{"compound": "zinc-blende GaP", "space_group": "F-43m", "system": "interstitial Ga, charge +2, spin 1/2, about Td symmetry, nucleus: Ga with 4 P at 2.41 Å and 6 Ga at 2.87 Å, part of the defect and with the most spin", "method": "HSE06", "remark": "the isotropic part lacks core polarization", "⁶⁹Ga isotropic hyperfine coupling [MHz]": 4460, "b(⁶⁹Ga) (axial hf term, A∥ = a + 2b) [MHz]": 0.00}